First-principles data

bare α-quartz SiO2(0001), closed by siloxane bridges, surface O atom (bonded to 2 Si; 0.1 Å below the surface's top heavy atom; one of 21 alike); r2SCAN+rVV10; shortest O–Si bond length 1.60 Å; largest bonded O–Si distance 1.61 Å
the reaction acac* + HCOOH* → Hacac* + HCOO* on Ru(10-15), Hacac: acetylacetone (enol), acac: acetylacetonate; harmonic transition-state theory on RPBE//rev-vdW-DF2 (remark: the barrier may be too low, as DFT didn't follow the whole path); common logarithm of the rate constant of the forward reaction in s⁻¹ per site, at 200 °C and unit coverages 6.9; common logarithm of the rate constant of the forward reaction in s⁻¹ per site, at 300 °C and unit coverages 7.8; common logarithm of the rate constant of the forward reaction in s⁻¹ per site, at 400 °C and unit coverages 8.5; common logarithm of the rate constant of the back reaction in s⁻¹ per site, at 300 °C and unit coverages 2.1
fluorine-on-oxygen substitutional defect in InGaZnO4 (amorphous), parent site O, CN = 3: Zn 1.96 Å, In 2.03 Å, In 2.08 Å, Fermi level: CBM, references: ½F2, ½O2; HSE06 (relaxed in HSE06) (remark: a learned potential made the glass; not checked against measurements; one site in one model; the ion has left its site, so it's more like an interstitial near a neutral vacancy; includes a lasting rearrangement of the glass); defect formation energy, q = -1 -0.66 eV
dissociation of adsorbed cyclo[C(CHCH)CHCHCHCH] into cyclo[C(CHC)CHCHCHCH]* and H* on Rh(111); harmonic transition-state theory on r2SCAN+rVV10//rev-vdW-DF2 (remark: the same calculation in rev-vdW-DF2 missed its lab check on barriers; the slab's lower magnetic state isn't used); log₁₀ of the forward rate constant kf (s⁻¹) at 200 °C 8.4; log₁₀ of the forward rate constant kf (s⁻¹) at 300 °C 9.3; log₁₀ of the forward rate constant kf (s⁻¹) at 400 °C 9.9; common logarithm of the rate constant of the back reaction in s⁻¹ per site, at 300 °C and unit coverages 7.8